| formula | symmetry | system | method | remark | result |
|---|---|---|---|---|---|
| InGaZnO4 | P2/m | interstitial F next to interstitial F, with its cations ordered, in its lowest form at each charge | hybrid DFT (HSE06) | not checked against measurements | P_min (q = 0), lowest principal value of the elastic dipole tensor P_ij (P > 0 for expansion) 14.8 eV; intermediate eigenvalue of the elastic dipole tensor in charge state 0 (positive for lattice expansion) 20.7 eV; largest principal value of the elastic dipole tensor in charge state 0 (positive for lattice expansion) 28.9 eV |
| silicon | - | Ni_Si defect, minimum-energy configuration at every charge state | DFT (r2SCAN) | the spin is unsure | lowest diagonal component of the elastic dipole tensor in its principal axes, for charge state -2 and a Fermi level at the valence band edge (positive if it swells the crystal) -7.1 eV; elastic dipole P_mid (intermediate eigenvalue, positive for outward expansion of the crystal), charge -2, E_F = VBM -6.4 eV; highest principal component of the elastic dipole tensor, P_max (charge state -2, Fermi level at the valence band maximum, positive for expansion of the host) 0.9 eV |
| m-zirconia | - | Cu_i defect, in the lowest-energy configuration along its migration path | DFT-PBEsol | not checked against measurements | lowest diagonal component of the elastic dipole tensor in its principal axes, for charge state +1 and a Fermi level at the valence band edge (positive if it swells the crystal) 2.9 eV; elastic dipole P_mid (intermediate eigenvalue, positive for outward expansion of the crystal), charge +1, E_F = VBM 5.6 eV; highest principal component of the elastic dipole tensor, P_max (charge state +1, Fermi level at the valence band maximum, positive for expansion of the host) 12.3 eV |
| 3C-SiC | F-43m | interstitial H next to interstitial H, in its lowest form at each charge | DD-r2SCAN | the pair may not be bound; not checked against measurements | lowest diagonal component of the elastic dipole tensor in its principal axes, for charge state +2 and a Fermi level at the valence band edge (positive if it swells the crystal) -1.3 eV; elastic dipole P_mid (intermediate eigenvalue, positive for outward expansion of the crystal), charge +2, E_F = VBM 10.3 eV; highest principal component of the elastic dipole tensor, P_max (charge state +2, Fermi level at the valence band maximum, positive for expansion of the host) 11.4 eV |